Simulation summary

r²SCAN+rVV10 gives one HF molecule in bridged organosilica glass (SiCOH) with 25% CH2 and 75% O bridges (simulated as Si32C16O48H32) (at one cell's bottleneck, in a ring of 11 Si, 5 C and 6 O atoms, centred 1.52 Å from the nearest atom of the undisturbed glass, closest contact F to H 2.17 Å, at the transition state) (remark: the glass is a bond-switching model) a highest harmonic normal-mode frequency of the gas species with the glass network fixed of 3910 cm-1, a 2nd highest harmonic frequency of the guest (host atoms fixed) of 500 cm-1, a 3rd highest harmonic frequency of the guest (host atoms fixed) of 180 cm-1, a 4th highest harmonic vibrational wavenumber of the guest in the rigid glass of 110 cm-1 and a 5th highest harmonic vibrational wavenumber of the guest in the rigid glass of 70 cm-1.